First-principles data

Formula  Space group  System  Method  Remark  Result
Hf1 Mg2 O4  C2/m, no. 12  hole carriers  r2SCAN + SOC  -  highest power factor over relaxation time (300 K) 9.3 ×10¹⁰ W/(m K² s); highest power factor over relaxation time (600 K) 34 ×10¹⁰ W/(m K² s); highest power factor over relaxation time (900 K) 54 ×10¹⁰ W/(m K² s)
InGa3As4  P-43m  holes  r2SCAN + SOC  The undoped crystal's own electrons and holes change the coefficient by 10 μV/K or more up to 10¹⁸ per cm³ at 600 K and up to 10¹⁹ at 900 K, and the second set's often at heavier doping and lower temperature too. Those values hang on the gap, and on giving electrons and holes the same relaxation time. r2SCAN usually makes a gap too narrow. HSE06 gives these bands a gap of 0.89 eV  highest power factor over relaxation time (with a coefficient of at least 100 microvolt per K, 300 K) 6.2 ×10¹⁰ W/(m K² s); highest power factor over relaxation time (with a coefficient of at least 100 microvolt per K, 600 K) 28 ×10¹⁰ W/(m K² s)